DFT results

1. Hf3S5 [P-1]: r2SCAN+rVV10 mean atomic volume 20.6 A^3/atom
2. AlSbO4 [Cmmm]: DFT (r2SCAN) density 5.77 g/cm³, energy relative to the most stable decomposition products 8 meV/atom, E_coh per atom 5.22 eV per atom
3. Mn2 Si3 Zn1 [Amm2]: DFT (r2SCAN) mean atomic volume 11.5 A^3/atom
4. Co6 H5 Ni6 [P-3m1]: DFT (r2SCAN) mean atomic volume 8.1 A^3/atom
5. Cu1 Ni1 Si2 V2 [Pmn21]: DFT (r2SCAN) maximum on-site magnetic moment 1.00 μ_B, Js 0.00 T, abs(P(EF)) 0.00 %, energy of the lowest non-ferromagnetic order relative to the ferromagnetic state -15 meV per magnetic atom
6. In5Si2 [Cmcm]: DFT (PBEsol) total magnetic moment per atom 0.00 μ_B/atom
7. Al1 Fe1 O6 Rh2 [P-6m2]: r2SCAN+U ΔHf -1.73 eV per atom
8. CdZnSe2 [P-4m2]: DFT (r2SCAN) shear modulus 21 GPa, elastic modulus (E) 56 GPa
9. Ag1 Al3 O5 [P-6m2]: DFT (r2SCAN) total magnetic moment per atom 0.00 μ_B/atom
10. Sn5Ge4 [R-3m]: DFT (r2SCAN) calculated band-gap energy 0.00 eV
11. Be8 C3 Mg1 N2 [P-3m1]: DFT (r2SCAN) bulk modulus B0 200 GPa
12. BaSrAuN [Cmcm]: r2SCAN+rVV10 shear modulus 22 GPa, elastic modulus (E) 56 GPa
13. alpha-Ti2O3: DFT (r2SCAN) total magnetic moment per atom 0.00 μ_B/atom
14. C1 Ca1 F1 Sb1 [C2/m]: DFT (r2SCAN) ΔHf -1.51 eV per atom
15. Al3 H3 Li4 [R-3m], no spin: r2SCAN+rVV10 mean atomic volume 11.3 A^3/atom
16. As4 Fe4 Li3 [P4mm]: DFT (r2SCAN) density 4.93 g/cm³, energy relative to the most stable decomposition products 26 meV/atom, E_coh per atom 3.57 eV per atom, DOS at the Fermi level 0.18 per eV per atom
17. C1 N1 Nb2 [P63/mmc]: DFT (PBEsol) bulk modulus B0 323 GPa
18. Cu1 F7 Sr1 Zn1 [P21/c]: hybrid DFT (HSE06) calculated direct gap Eg^dir 3.63 eV, density 4.53 g/cm³
19. Cu1 Fe1 O8 Rh4 [F-43m]: r2SCAN+U density 7.08 g/cm³
20. AgMg2(PO4)2 [P21/c]: DFT (r2SCAN) (remark: the magnetic order is undecided) total magnetic moment per atom 0.08 μ_B/atom
21. Ag1 Co1 Ge2 Sn1 [I4/mmm]: DFT (r2SCAN) (remark: the magnetic order is undecided) maximum on-site magnetic moment 0.24 μ_B, Js 0.00 T, abs(P(EF)) 0.00 %, energy of the lowest non-ferromagnetic order relative to the ferromagnetic state -1 meV per magnetic atom
22. ScVN2 [Fd-3m]: DFT (r2SCAN) ΔHf -1.69 eV per atom
23. (NH4)3Cu4F11 [C2]: r2SCAN+U mean atomic volume 9.4 A^3/atom
24. Ca2 O4 Zr1 [P21/c]: DFT (r2SCAN) bulk modulus B0 132 GPa
25. Al3 Fe4 Ru4 Sn1 Ta4 [P-43m]: DFT (r2SCAN) mean atomic volume 14.1 A^3/atom
26. Sr2WO4S [P-1]: DFT (r2SCAN) calculated direct gap Eg^dir 2.51 eV
27. O4 Ti1 Tl4 [P21/m]: DFT (r2SCAN) total magnetic moment per atom 0.00 μ_B/atom
28. Mn1 Nb1 [Pm-3m]: DFT (r2SCAN) shear modulus 106 GPa, elastic modulus (E) 277 GPa
29. h-BN-type ZnO: DFT (r2SCAN) density 5.97 g/cm³, E_coh per atom 3.73 eV per atom [experiment: ZnO (P63mc): density 5.61 g/cm³ (bulk), cohesive energy 3.78 eV per atom (heats of formation)]
30. Li4MoO5 [P-1], (001) surface: DFT (r2SCAN) surface energy γ 0.58 J/m^2
31. S1 Sn2 Te1 [R-3m]: r2SCAN+rVV10 ΔHf -0.33 eV per atom
32. Ba6 Hf3 Mo1 O18 Re1 Ta1 [Pm]: DFT (r2SCAN) maximum on-site magnetic moment 1.48 μ_B, Js 0.00 T, energy of the lowest non-ferromagnetic order relative to the ferromagnetic state -77 meV per magnetic atom